A neutral O vacancy (site 1 of 3) in β-Y2Si2O7 (C2/m) (33-atom cell, from the pure elements) was studied in MACE-MPA-0 (machine-learned potential), where its formation energy E_f equals 6.31 eV. Within DFT (PBE), a neutral Mg antisite on the Hg site in HgMgS₂ (R3m, no. 160) (28-site supercell, all Δμ = 0 relative to the elemental phases) is found to have a formation energy E_f of -2.64 eV. Within DFT (PBE), a neutral Nb-site vacancy in ilmenite-type lithium niobate (40-site supercell, all Δμ = 0 relative to the elemental phases) (remark: doubtful: it includes the strain energy of another functional's geometry) is found to have a formation energy E_f of 15.76 eV. Within r2SCAN meta-GGA, a neutral Zn-site vacancy (site 1 of 2) in ZnMnO₂ (P1, no. 1) (32-site supercell, all Δμ = 0 relative to the elemental phases) (remark: doubtful: it includes the strain energy of another functional's geometry) is found to have a formation energy E_f of 3.11 eV. A neutral Sb vacancy (site 2 of 3) in La2MnSb4 (P-4m2) (28-atom cell, from the pure elements) was studied in DFT (PBEsol), where its formation energy E_f equals 1.49 eV. Within PET-OMat-S (machine-learned potential), a neutral Cu-site vacancy in Al₄CuTi (I4̄m2, no. 119) (24-site supercell, all Δμ = 0 relative to the elemental phases) is found to have a formation energy E_f of 1.13 eV. Within r2SCAN meta-GGA, a neutral Fe-site vacancy (site 6 of 6) in Pt₂CoFe₉ (P2/m, no. 10) (24-site supercell, all Δμ = 0 relative to the elemental phases) is found to have a formation energy E_f of 1.56 eV. Within vdW-DF-cx, neutral O at an interstitial site in hexagonal graphite (carbon) (36-site supercell, all Δμ = 0 relative to the elemental phases) (remark: doubtful: it includes the strain energy of another functional's geometry) is found to have a formation energy E_f of 1.89 eV.